- RhSi (space group Pnma, #62), P at a vacancy trap on the Rh sublattice, P coordination: 5 Rh + 3 Si, one Si atom shifted from Si site to Rh site: RPBE on rescaled r2SCAN geometries (remark: not checked against measurements; the lowest interstitial has a host atom off its site, which may take a high barrier to reach; in the undisturbed crystal it would dissolve less, bind to vacancies more strongly and perhaps move faster) binding energy of interstitial phosphorus to the vacancy excluding ZPE (positive for attraction) 2.34 eV, Eb(P–vacancy) for interstitial P (positive = bound, incl. r²SCAN ZPE) 2.34 eV